Calculated properties

B2 WMo [Pm-3m] | AM05 (remark: doubtful: it includes the strain energy of another functional's geometry) | total energy with respect to the P21/m structure: -11.78 meV/atom
BaSb2 [Pa-3] | PET-OMat-S (machine-learned potential) | total energy with respect to the P21/m structure: 471.9 meV/atom